Calculated properties

HSE run on α-As2Te3 (C2/m), Mg on As's site, on the 4i site with 6 Te neighbours at a mean 2.88 Å (remark: this method missed its lab check) finished: most positive thermodynamically stable charge state = 0.00 e, lowest stable charge state = -1 e
HSE run on cubic Y2O3 (Ia-3), Nb on Y's site, on the 8a site with 6 O neighbours at a mean 2.28 Å (remark: a further charge may be stable) finished: most positive thermodynamically stable charge state = 2 e, lowest stable charge state = -1 e
r²SCAN with HSE06 band edges run on 3C-SiC, substitutional potassium on the silicon site finished: most positive thermodynamically stable charge state = 1 e, lowest stable charge state = -1 e
DD-RSH-CAM run on tetragonal BaTiO3 (P4mm), interstitial P (remark: the perfect host is probably unstable at 0 K; a lower state may be missing; this method missed its lab check) finished: most positive thermodynamically stable charge state = 5 e, lowest stable charge state = -1 e
DD-RSH-CAM run on Dy2O3 (Ia-3), interstitial Li (remark: a lower state may be missing; the carriers may be the host's own; a further charge may be stable; this method missed its lab check) finished: most positive thermodynamically stable charge state = 1 e, lowest stable charge state = 0.00 e
r²SCAN with HSE06 band edges run on GaAs, substitutional iron on the gallium site (remark: this method missed its lab check) finished: most positive thermodynamically stable charge state = 0.00 e, lowest stable charge state = -1 e
HSE run on tetragonal GeSi3 (P-4m2), substitutional tungsten on the silicon site, ordered alloy, Wyckoff 1c, site NN: 4 Si, d_avg = 2.36 Å (remark: a charge may not be stable; this method missed its lab check) finished: most positive thermodynamically stable charge state = 0.00 e, lowest stable charge state = -1 e
r²SCAN with HSE06 band edges run on B-Ta2O5, substitutional aluminum on the tantalum site (remark: a further charge may be stable) finished: most positive thermodynamically stable charge state = 0.00 e, lowest stable charge state = -2 e
HSE run on rhombohedral GeTe, arsenic interstitial (remark: a lower state may be missing; a charge may not be stable; this method missed its lab check) finished: most positive thermodynamically stable charge state = 1 e
DD-RSH-CAM run on Ge, substitutional oxygen (remark: a further charge may be stable; this method missed its lab check) finished: most positive thermodynamically stable charge state = 0.00 e
DD-RSH-CAM run on rutile SnO2 (P42/mnm), substitutional calcium on the tin site (remark: the carriers may be the host's own; a charge may not be stable) finished: most positive thermodynamically stable charge state = 1 e
DD-RSH-CAM run on GaSb, substitutional silicon on the gallium site (remark: this method missed its lab check) finished: most positive thermodynamically stable charge state = 1 e, lowest stable charge state = 0.00 e
r²SCAN with HSE06 band edges run on MgAl2O4 spinel (Fd-3m), Ba on Mg's site finished: most positive thermodynamically stable charge state = 1 e, lowest stable charge state = 0.00 e
HSE run on 2H-WS2 (P63/mmc), substitutional phosphorus on the sulfur site (remark: not checked against measurements) finished: most positive thermodynamically stable charge state = 0.00 e, lowest stable charge state = -1 e
HSE run on GaN, substitutional sodium on the gallium site finished: most positive thermodynamically stable charge state = 1 e, lowest stable charge state = -2 e
DD-RSH-CAM run on tetragonal SnO, gold interstitial (remark: a lower state may be missing; a further charge may be stable; this method missed its lab check) finished: most positive thermodynamically stable charge state = 1 e, lowest stable charge state = 0.00 e
r²SCAN with HSE06 band edges run on monoclinic YAl3N4 (Cm), cobalt interstitial, alloy with an ordered atomic arrangement (remark: a lower state may be missing; a further charge may be stable) finished: most positive thermodynamically stable charge state = 3 e, lowest stable charge state = -1 e
DD-RSH-CAM run on cubic In4AsP3 (P-43m), chromium interstitial, alloy with an ordered atomic arrangement (remark: a lower state may be missing; a charge may not be stable; a further charge may be stable; this method missed its lab check) finished: most positive thermodynamically stable charge state = 2 e
DD-RSH-CAM run on ScAl7N8 (Cm), Mo on Al's site, an ordered alloy, on the 2a site with 4 N neighbours at a mean 1.91 Å finished: most positive thermodynamically stable charge state = 3 e
r²SCAN+rVV10 with HSE06 band edges run on 2H-MoS2 (P63/mmc), substitutional fluorine on the sulfur site (remark: this method missed its lab check) finished: most positive thermodynamically stable charge state = 1 e
HSE run on BN (F-43m), interstitial Cl (remark: a lower state may be missing; a charge may not be stable; a further charge may be stable; this method missed its lab check) finished: most positive thermodynamically stable charge state = 1 e
HSE run on alpha-Ga2O3 (R-3c), substitutional fluorine on the oxygen site (remark: a further charge may be stable; this method missed its lab check) finished: most positive thermodynamically stable charge state = 1 e, lowest stable charge state = 0.00 e
r²SCAN with HSE06 band edges run on β-MoSi2, zinc interstitial (remark: a lower state may be missing; a further charge may be stable; this method missed its lab check) finished: most positive thermodynamically stable charge state = 2 e, lowest stable charge state = 0.00 e
DD-RSH-CAM run on cristobalite-like GeSe2 (I-42d), substitutional antimony on the germanium site (remark: this method missed its lab check) finished: most positive thermodynamically stable charge state = 1 e, lowest stable charge state = -1 e